{"compound": "HfZrTi2S8", "system": "two-dimensional structure", "method": "HISS", "electron affinity [eV]": 5.37}
{"compound": "RbBi2Br7", "space_group": "P-1", "system": "(110) surface plane, thickness t = 12.7 Å", "method": "LDA", "electron affinity [eV]": 3.42}
{"compound": "Ga5NP4", "space_group": "Imm2", "system": "(100) surface plane, thickness t = 7.4 Å", "method": "GGA-PBEsol", "electron affinity [eV]": 4.08}
{"compound": "LaScAl2O6", "space_group": "Imm2", "system": "(100) surface plane, thickness t = 10.6 Å", "method": "r2SCAN+rVV10", "remark": "doubtful: the cells may differ in a second way, such as a distortion that only some of them made, so their differences needn't come from the stated change", "electron affinity [eV]": 1.84}
{"compound": "La3NPBi", "space_group": "P2_1/m", "system": "(010) surface plane, thickness t = 6.5 Å", "method": "r²SCAN", "electron affinity [eV]": 2.20}
{"compound": "BeZnSn2As4", "space_group": "I-4", "system": "(100) surface plane, thickness t = 11.4 Å", "method": "r²SCAN", "electron affinity [eV]": 4.01}
{"compound": "AuGeP2", "space_group": "I-42d", "system": "(110) surface, 7.8 Å film", "method": "TASK", "electron affinity [eV]": 5.02}
{"compound": "K2CdGeO4", "space_group": "I-4", "system": "(100) surface plane, thickness t = 8.8 Å", "method": "HSE", "electron affinity [eV]": 2.91}